crystal, symmetry, system, method, remark, result, measured
ZrSiO4, "Cmmm, no. 65", -, r²SCAN, -, computed minimum direct band gap 2.006 eV, -
SiGe, "P3m1, no. 156", -, GFN1-xTB (tight binding), -, VRH shear modulus G 37.69 GPa; Young's modulus E in the Hill approximation 97.24 GPa; elastic constant C11 134.7 GPa; elastic constant C12 54.43 GPa; elastic constant C13 41.29 GPa, -
CsKGe2Br6, "Pm, no. 6", -3% [100] uniaxial strain, r²SCAN, -, computed band gap 3.44 eV, -
CdMnTe2, Pmmm, -, HSE03, -, magnetic moment 0.00 μ_B/atom, -
In2SeS, -, "two-dimensional structure, uniaxial strain of +2% in the sheet plane, transverse to the shortest primitive vector", GGA-PBEsol, without LO-TO splitting, highest-frequency Γ mode without LO–TO splitting 284 cm⁻¹, -
NbTiIr4, F-43m, -, PET-MAD-S 1.6 (machine-learned potential), without LO-TO splitting, highest-frequency Γ mode without LO–TO splitting 295 cm⁻¹, -
Na2TaNbO6, P4/mmm, -1.5% uniaxial strain along [100], GGA-PBEsol, doubtful, electron effective mass m* 0.39 m_e, -
Hf2Ti3N5, C2/m, -1% biaxial strain in the (001) plane, SCAN, -, DOS within ~0.2 eV of E_F 0.393 states/eV per atom, -
PbZn4S5, "R3m, no. 160", -, PW91, -, computed band gap 0.94 eV, -
RbAsF6, "R-3, no. 148", -, DFT-LDA, -, "⟨ε_∞⟩ 2.042; n_avg (long-wavelength limit, mean over directions) 1.429; birefringence (n_e − n_o) 0.012", -
SrN2, "I4/mmm, no. 139", using the CaN2 cell parameters, r²SCAN, -, lowest optical phonon frequency at Γ (imaginary shown as negative) 343.9 cm⁻¹, -
Ba3ZrTi2O9, "Pmm2, no. 25", -, HSE, -, computed band gap 3.63 eV, -
GaB2N2As, P3m1, at 10 GPa, DFT-LDA, -, DOS within ~0.2 eV of E_F 0.049 states/eV per atom, -
cubic TiO2, "Fm-3m, no. 225", -, r²SCAN, -, electron effective mass m* 0.81 m_e, "TiO2 (anatase, I41/amd): electron mass 1 m_e (smallest effective mass, slightly oxygen-deficient)"
InB5N5P, "Cm, no. 8", -, PBE+D3(BJ), -, formation energy -0.83 eV per atom, -
SnGeSi14, "P-42m, no. 111", -, GFN1-xTB (tight binding), -, VRH shear modulus G 41.79 GPa; Young's modulus E in the Hill approximation 107.3 GPa; elastic constant C11 123.9 GPa; elastic constant C12 61.37 GPa; elastic constant C13 62.30 GPa; elastic constant C33 124.0 GPa, -